Computed values

Task: estimate the r2SCAN meta-GGA result for an O atom (bonded to 4 In; 2.85 Å from the defect) at interstitial H (charge -1; as H on metal; nearest metals In at 2.1 Å, In at 2.2 Å, In at 2.4 Å, In at 2.5 Å and In at 3.2 Å) in In2O3 in the amorphous state (remark: not checked against measurements; a learned potential made the glass; usually not the lowest form at this charge; includes a lasting rearrangement of the glass; without the cell's charged background, about 0.2 eV higher per unit of positive charge; with the core hole its sign may differ).
Answer: O 1s BE shift (initial state only) vs. mean O BE of the defect-free film -0.18 eV and ΔE_B(O 1s, initial state) with respect to the same site in the defect-free cell 0.09 eV

Task: estimate the HSE06-D3(BJ)//r²SCAN+rVV10 result for the etch reaction 1/2 Ga2O3(s) + 3 HCl(g) + THF(g) → GaCl3(THF)(g) + 1.5 H2O(g) of bulk crystalline Ga2O3 [C2/m] (remark: only r2SCAN+rVV10 has a lab check's verdict).
Answer: overall reaction energy per removed atom -1.29 eV

Q: What does HSE06-D3(BJ)//r²SCAN+rVV10 give for the ligand transfer F* + Htfac → tfac* + HF (tfac = trifluoroacetylacetonate), which hands tfac to a top Si atom (originally bonded to 3 O and 1 F) on α-cristobalite SiO2(101) with 4.9 F per nm² (1.63 nm² cell) (remark: not checked against measurements; the product has a lower form)?
A: The reaction energy from the separated reactants to the separated products is 0.91 eV and the desorption energy of the volatile product is 0.14 eV.

Task: estimate the r²SCAN+rVV10 result for the band of the symmetric Hf-Cl stretch of Cl bonded to Hf (one mode per cell) at the reacting site after the step O-H* + HfCl4 → O-HfCl3* + HCl on β-Si3N4(0001) (OH: 6.0 nm⁻², NH: 6.0 nm⁻²) (A_cell = 1.5 nm²) (remark: such values missed their lab check in r2SCAN+rVV10; the product may have lower forms; less sure, as it couples to atoms that were held).
Answer: harmonic wavenumber 373 cm-1

Q: What does DD-RSH-CAM give for Pd on Al's site in In3AlAs4 [P-43m] (an ordered alloy) (remark: unreliable, as a larger cell changes the relaxation energy greatly)?
A: The reorganisation energy λ for hole capture by a centre of charge -1 is 0.16 eV and the mean energy of the phonons coupled to hole capture by a centre of charge -1 is 15 meV.

Q: What does rev-vdW-DF2 give for the reaction N2O* → N2* + O* on Mo(110) precovered with 2.3 acac per nm² (1.75 nm² cell, acac: acetylacetonate) (remark: this method missed its lab check on clean surfaces' barriers; the layer has a lower arrangement that the search missed; the layer rearranges into a higher form than its reference, and a lower one may exist)?
A: The E_TS relative to the gas-phase reactant is -2.80 eV.

Q: What does r²SCAN on HSE06 geometries give for the aluminum-hydrogen pair (Al_Y–H_i) in cubic Y2O3 (charge 0, spin 1/2, on the Y site with 6 O at a mean 2.28 Å, about C1 symmetry, nucleus: Y with 6 O at 2.20 to 2.46 Å, 3.97 Å from the atom with the most spin) (remark: this charge is never the stable one; the isotropic part lacks core polarization)?
A: The isotropic part of the ⁸⁹Y hyperfine tensor is -18.5 MHz and the anisotropic ⁸⁹Y hyperfine parameter b (A∥ = a + 2b) is -2.50 MHz.

Q: What does HSE06-D3(BJ) on r²SCAN+rVV10 geometries give for one H2 molecule on free-standing graphene with a 16-atom hole (four rings, fused as in pyrene) whose 10 rim atoms are replaced by O (remark: r2SCAN+rVV10 missed its lab check on the few such cases measured)?
A: The E_ad at the equilibrium physisorption distance (negative means bound) is -0.049 eV.